Calculated properties

formula & symmetry & system & method & remark & result & experimental value \\
\hline
CsClI$_6$ & R$\bar{3}$m, No. 166 & - & PBEsol+D3(BJ) & doubtful & mean electronic relative permittivity 5.122; long-wavelength refractive index (mean over directions) 2.263 & - \\
In$_2$GaAlP$_4$ & Cm, No. 8 & ε$_{biax}$ = -2.4% in the (100) plane & evGW0@PBEsol & - & calculated band gap 1.64 eV & unstrained Al0.25Ga0.25In0.5P (alloy, F-43m): band gap = 2.25 eV (disordered alloy, at direct-indirect crossover composition) \\
HfTiMoAu & P4mm & - & hybrid DFT (HSE06) & - & volume 17.5 Å³/atom & - \\
Ga$_5$N$_3$O$_3$ & Pmm2, No. 25 & - & DFT (r2SCAN) & - & highest zone-centre vibration of the computed cell 859.8 cm⁻¹ & - \\